fergusonite GdNbO$_4$, $\mathrm{Mg_{Nb}}$, 1 out of 4; DFT (PBEsol); unit-cell parameter a 7.017 angstrom; lattice parameter b 10.94 angstrom; c lattice constant 5.126 angstrom; average distance from the impurity site to the 4 nearest atoms 2.022 angstrom; ΔV$_{atom}$/V$_{atom}$ -0.541 %
In7As2Sb5 (space group P1), neutral As-on-Sb antisite (site 3 of 5), 42-atom cell, from the pure elements; hybrid DFT (HSE06) (remark: doubtful: it includes the strain energy of another functional's geometry); E$_f$ -0.10 eV
SnO (space group No. 29), sheet, 2 monolayers; HISS; ionization potential (IP) 5.90 eV; vs observed: SnO (P4/nmm): ionisation energy = 4.65 eV (film, p-type, measured in air, photoelectron spectroscopy in air)
Ga$_8$TeSe$_5$S$_2$ (space group No. 1); rVV10; theoretical max. energy gap near E$_F$ 0.394 eV; theoretical energy gap between occupied and unoccupied states 0.394 eV
RbKN$_4$(010) slab (space group No. 12), 6.7 Å slab; DFT (PBEsol); E$_{vac}$ − E$_F$ 1.42 eV
Co$_2$PtCu$_2$(110) slab (space group No. 71), 8.4 Å slab; optPBE-vdW; E$_{vac}$ − E$_F$ 5.23 eV
LaZn$_2$GaGe (space group No. 129), $\mathrm{V_{Ge}}$ (q = 0), 40-atom simulation cell; DFT (PBEsol); density of electronic states g(E) within roughly 0.4 eV on either side of the Fermi level 0.284 states/eV per atom
In$_2$AlP$_3$ (space group No. 20), $\mathrm{V_{P}}$ (q = 0) (next to 2 Al and 2 In), 24-atom simulation cell; optB88-vdW; theoretical max. energy gap near E$_F$ 0.484 eV; theoretical energy gap between occupied and unoccupied states 0.000 eV
CaSn4Se6 (space group Cmm2), (010) surface, 8.8 Å film; hybrid DFT (HSE06) (remark: doubtful: it includes the strain energy of another functional's geometry); surface energy 0.16 J m⁻²
TiWCN (space group P3), neutral Ti vacancy (site 3 of 3), 36-atom cell; r2SCAN+D3(BJ)-ATM+SOC; density of electronic states g(E) within roughly 0.4 eV on either side of the Fermi level 0.370 states/eV per atom
La$_3$Rh$_9$B$_2$Ge (space group No. 164); hybrid DFT (HSE06); density of electronic states g(E) within roughly 0.4 eV on either side of the Fermi level 0.435 states/eV per atom
TiTaZnC(11-20) slab (space group No. 160), 6.1 Å slab; DFT (PBEsol); density of electronic states g(E) within roughly 0.2 eV on either side of the Fermi level 0.810 states/eV per atom
FeNiTe (space group No. 164); r2SCAN+rVV10; volume per atom 17.8 Å³ per atom
α-Zn$_3$V$_2$O$_8$, $\mathrm{Zr_{V}}$, 1 out of 4; TM (remark: doubtful: it includes the strain energy of another functional's geometry); substitutional energy 0.08 eV
ZrNbRuC (space group No. 187); MS1; density of electronic states g(E) within roughly 0.4 eV on either side of the Fermi level 0.606 states/eV per atom
Ag4In4Te7Se (space group P1); MACE-MPA-0 (machine-learned potential); polycrystalline shear modulus in the Voigt-Reuss-Hill approximation 10.13 GPa; modulus of elasticity (Hill average) 27.61 GPa; frequency of the highest optical mode at Γ in the computed cell 185.6 cm-1; AgInTe$_2$–AgInSe$_2$ mixing energy (P21 endmembers as reference) 0.105 meV/atom; VRH Poisson's ratio 0.363; polycrystalline longitudinal sound velocity 2.898 km s⁻¹
Co$_8$LiZn$_3$Ge$_4$ (space group No. 139); hybrid DFT (HSE06) (remark: doubtful: it includes the strain energy of another functional's geometry); E$_{form}$ 0.15 eV/atom
CdNbVO6 (space group Amm2); SCAN; electron effective mass m* 2.37 m0
Pd$_4$Au$_5$(100) slab (space group No. 139), 4.3 Å slab; DFT (PBEsol); surface energy 1.74 J m⁻²
ZrSSe (space group No. 156), $\mathrm{Cl_{Se}}$ (site 5 of 5), 1 out of 15; HSE06+D3(BJ) (remark: doubtful: it includes the strain energy of another functional's geometry); substitutional energy -0.45 eV
Fe2TlSe2 (space group I4/mmm), (100) surface, 7.2 Å film; DFT (PBEsol); net magnetization 1.14 Bohr magnetons per atom
Ba3Sc2TaO9 (space group P-3m1), neutral Ba vacancy (site 2 of 2), 30-atom cell; DFT (PBEsol); density of electronic states g(E) within roughly 0.4 eV on either side of the Fermi level 0.741 states/eV per atom
Rb$_4$SSe (space group No. 166); DFT (PBEsol); polycrystalline shear modulus in the Voigt-Reuss-Hill approximation 7.42 GPa; modulus of elasticity (Hill average) 19.36 GPa; elastic constant C$_{11}$ 25.78 GPa; elastic constant C$_{12}$ 11.33 GPa; elastic constant C$_{13}$ 12.18 GPa
Sn2Si6C7Ge (space group R3m), neutral Ge interstitial, 48-atom cell; DFT (PBEsol); density of electronic states g(E) within roughly 0.4 eV on either side of the Fermi level 0.095 states/eV per atom
In$_2$AlAs$_3$(10-10) slab (space group No. 186), 7.3 Å slab; DFT-LDA; EA 4.07 eV
Cu$_8$P(100) slab (space group No. 139), 7.6 Å slab; DFT (PBEsol); surface energy 1.65 J m⁻²
La$_2$ZnVO$_6$(11-20) slab (space group No. 148), 11.1 Å slab; DFT (r2SCAN); theoretical band-gap energy 0.46 eV
Cs$_2$SnZn$_2$Te$_4$ (space group No. 12); hybrid DFT (HSE06); minimum distance between any two atoms 2.603 angstrom
Rb$_2$NaZrOF$_5$ (space group No. 107), $\mathrm{Na_{Rb}}$ (q = 0), 30-atom simulation cell; DD-r2SCANH; theoretical max. energy gap near E$_F$ 9.239 eV; theoretical energy gap between occupied and unoccupied states 9.239 eV
Hf$_2$N$_2$Se(11-20) slab (space group No. 194), 5.4 Å slab; DFT (PBEsol); ionization potential (IP) 6.11 eV
Sc$_4$BiSe$_2$ (space group No. 11), $\mathrm{Sb_{Bi}}$, 1 out of 4; DFT (PBEsol); substitutional energy -0.57 eV
Cu2In2TeS3 (space group C2); hybrid DFT (HSE06); density ρ 5.138 g/cc; average nearest-neighbor distance ⟨d$_{NN}$⟩ 2.411 angstrom; unit-cell parameter a 12.84 angstrom; lattice parameter b 5.723 angstrom; c lattice constant 5.707 angstrom; β (conventional cell) 116.5 deg